Formula, Theory, Remark, n-type barrier height [eV], p-type barrier height [eV]
diamond (001) with a Ti3Ir overlayer, r2SCAN with HSE06 band edges, this method failed its lab check, 3.30, 1.99
AlN (10-10) with a Mo3Si overlayer, r2SCAN with HSE06 band edges, this method failed its lab check, 2.74, 2.87
GaN (0001) with an Au2Pb overlayer, r2SCAN with HSE06 band edges, this method failed its lab check, 0.75, 2.40
Ga2AsSb (110) with a Mg overlayer, r2SCAN with HSE06 band edges, this method failed a lab check: a barrier's change between two contacts on one III–V crystal; this method failed a lab check: a barrier's change between two nitrides or other such compounds on Si or Ge, 0.06, 0.35
VPt2 on c-BN(001), r2SCAN with HSE06 band edges, this method failed its lab check, 3.42, 2.36
Fm-3m Co(110) on Immm Sr2PdO3(001), r2SCAN+rVV10 with HSE06 band edges, this method failed a lab check: a barrier's change between two metals on one substrate, 0.42, 1.61
4H-SiC (000-1) with a RhBi overlayer, r2SCAN with HSE06 band edges, this method failed its lab check, 0.99, 2.14
"Si (110) with a Gd3Si5 overlayer, with As segregation", r2SCAN with HSE06 band edges, this method failed its lab check; 4f levels left out, 0.25, 0.87